First-principles data

amorphous Ga-Zn oxide (Ga:Zn = 1:5), interstitial H (charge 0; as H on metal; nearest metals Zn at 1.7 Å, Zn at 1.8 Å, Zn at 2.4 Å, Zn at 2.7 Å and Zn at 3.4 Å); HSE (remark: not checked against measurements; a learned potential made the glass; the structure isn't a minimum in HSE06); energy relative to the mean of the two neighbouring charge states (positive if this form is never stable, counting only the hydride at -1) 2.09 eV
a-GaZnO (Ga:Zn = 1:1), O vacancy holding one H (charge 0; as H on metal; the missing O was bonded to 2 Ga and 2 Zn; nearest metals Ga at 1.7 Å, Ga at 1.9 Å, Zn at 2.2 Å, Zn at 2.4 Å and Zn at 3.5 Å); HSE (remark: not checked against measurements; a learned potential made the glass); energy relative to the mean of the two neighbouring charge states (positive if this form is never stable) 0.59 eV